DFT results

pristine W(110), MoO2Cl2 adsorbed on a full inhibitor layer of (dimethylamino)trimethylsilane (bound by SiMe3(NMe2) → SiC5H14N* + ½ H2; 2.0 per nm²), less one molecule per cell,, 1.48 nm² cell / r2SCAN+rVV10 (remark: the adsorbed precursor has a lower state, perhaps behind a barrier) / minimum interatomic distance between O of the adsorbed molecule and W of the substrate surface: 1.93 Å / minimum interatomic distance between Mo of the adsorbed molecule and W of the substrate surface: 2.50 Å / Δz of the precursor's Mo from the undisturbed layer's top heavy atom, positive above it: -2.7 Å / net charge of the adsorbed molecule by Bader charge analysis: -2.07 e